Simulation summary

* Cs₄Ga₂Se₅ [P1̄]: r2SCAN+rVV10 occupied Se 4p band center relative to the valence band maximum -1.28 eV
* RbBiMnSe₃ [P2₁/m]: r2SCAN+rVV10 occupied Mn 3d band center relative to the valence band maximum -2.50 eV, number of 4p electrons per selenium atom in filled states 4.8, occupied Se 4p band center relative to the valence band maximum -2.00 eV
* K2Cu2HfTe4 [C222]: r2SCAN+rVV10 occupied Te 5s band center relative to the valence band maximum -11.04 eV, number of 5p electrons per tellurium atom in filled states 4.7, occupied Te 5p band center relative to the valence band maximum -2.58 eV
* In₂SeS₂ [I4₁md]: r2SCAN+rVV10 occupied S 3p band center relative to the valence band maximum -2.17 eV
* CsLiPuS3 [P21/m]: r2SCAN+rVV10 occupied S 3p band center relative to the valence band maximum -1.80 eV
* TeI3Br [Pmn21]: r2SCAN+rVV10 occupied Br 4p band center relative to the valence band maximum -1.96 eV
* Mg₂GeTe₄ [Pnma]: r2SCAN+rVV10 occupied Te 5p band center relative to the valence band maximum -2.07 eV
* RbLi₂TlBr₆ [R3]: r2SCAN+rVV10 occupied Br 4p band center relative to the valence band maximum -1.19 eV
* Tl2AgBr3Cl [Amm2]: r2SCAN+rVV10 occupied Br 4p band center relative to the valence band maximum -2.11 eV, number of 3p electrons per chlorine atom in filled states 5.4, occupied Cl 3p band center relative to the valence band maximum -2.63 eV
* AgBiIn₄S₈ [R3m]: r2SCAN meta-GGA occupied In 5s band center relative to the valence band maximum -6.31 eV, number of 5p electrons per indium atom in filled states 1.5, number of 3p electrons per sulfur atom in filled states 4.7, occupied S 3p band center relative to the valence band maximum -2.59 eV
* Pb3MnBr8 [C222]: r2SCAN+U+rVV10 occupied Br 4p band center relative to the valence band maximum -2.10 eV
* CsLaCl4 [Pnma]: r2SCAN+rVV10 occupied Cl 3p band center relative to the valence band maximum -1.37 eV